Calculations on RbNaMgO2 (C2/c) (-1.5% biaxial strain in the (001) plane) with PBEsol yield an atomic volume of 15.6 Å³/atom. With r2SCAN+rVV10+SOC, we obtain for Ag2YInI6 (R3) an atomic volume of 36.8 Å³/atom. Calculations on VReP2 (P-3m1) with PBEsol yield an atomic volume of 13.2 Å³/atom. Calculations on ZrCo2P2 (P-3m1) with r2SCAN yield an atomic volume of 13.9 Å³/atom. Calculations on BaCaBiH (P-6m2) with SCAN+rVV10 yield an atomic volume of 28.9 Å³/atom. With PET-OMat-S+D3(BJ) (machine-learned potential), we obtain for Sc2SbAsO6 (R3m) an atomic volume of 14.7 Å³/atom. Calculations on zinc-blende MgSe (F-43m) with PBEsol+D4 yield an atomic volume of 25.7 Å³/atom. Calculations on Sc4CuAgGa6 (Fmm2) with HSE06 yield an atomic volume of 17.7 Å³/atom.